DFT results

FOP (#33) by r2SCAN+rVV10 -> mean electron mass 1.10 electron masses
Cd₃P₄Rb₂Sn (#8) by r2SCAN+rVV10 -> states at Fermi level with spin-orbit coupling 0.04 per eV per atom
ScMgZrZn (F-43m) by r2SCAN -> reflectance (450 nm) 54 %, reflectance (550 nm) 48 %, reflectance (633 nm) 52 %, reflectance (650 nm) 53 %
C17H14O2 (Cc) by r2SCAN+rVV10 -> electrons per atom (filled shells, C 2p) 2.8, band centre from the valence band top (filled shells, C 2p) -4.93 eV, electrons per atom (filled shells, H 1s) 0.7, band centre from the valence band top (filled shells, H 1s) -6.06 eV, electrons per atom (filled shells, O 2p) 4.7, band centre from the valence band top (filled shells, O 2p) -4.15 eV
Y3Mg3IrPdCu (P-6) by r2SCAN -> electrons per atom (filled shells, Cu 3d) 9.8, band centre from the Fermi level (filled shells, Cu 3d) -3.26 eV
F₂Ge₂MnTe₂ (#115) by r2SCAN -> electrons per atom (filled shells, Te 5s) 1.8, band centre from the valence band top (filled shells, Te 5s) -11.38 eV, electrons per atom (filled shells, Te 5p) 4.6, band centre from the valence band top (filled shells, Te 5p) -2.69 eV, electrons per atom (filled shells, F 2p) 5.5, band centre from the valence band top (filled shells, F 2p) -5.96 eV
NaTlNiF6 (P-31c) by r2SCAN+U -> electrons per atom (filled shells, F 2p) 5.7, band centre from the valence band top (filled shells, F 2p) -2.51 eV
HO₂PaSe (#11) by r2SCAN -> energy above hull 58 meV/atom, cohesive energy 5.72 eV/atom, density 8.39 g/cm³, formation energy with spin-orbit coupling -2.351 eV/atom
Na₄O₅Os (#79) by r2SCAN -> electron density of states mass 3.5 m_e, effective density of conduction states at 300 K 1.7e+20 per cm³, distance to the next conduction band of its spin 0.34 eV, distance to the conduction bottom of the other spin 0.60 eV, hole mass 5.0 m_e, hole density of states mass 4.3 m_e
CoGe₄Y₂ (#38) by r2SCAN -> unscreened plasma energy of free electrons 3.69 eV, least unscreened plasma energy over polarisations 2.37 eV, lowest plasmon 16.29 eV, sunlight absorbed by an opaque piece 49 %, daylight through a 10 nm film 25 %, width of hyperbolic range 0.00 eV
Ca3TmSb3 (Cc) by r2SCAN+rVV10 -> electrons per atom (filled shells, Tm 5d) 2.0, electrons per atom (filled shells, Sb 5s) 1.7, band centre from the valence band top (filled shells, Sb 5s) -8.96 eV, electrons per atom (filled shells, Sb 5p) 4.6, band centre from the valence band top (filled shells, Sb 5p) -2.07 eV
PaCu4Ag (F-43m) by r2SCAN -> volume 14.9 Å³ per atom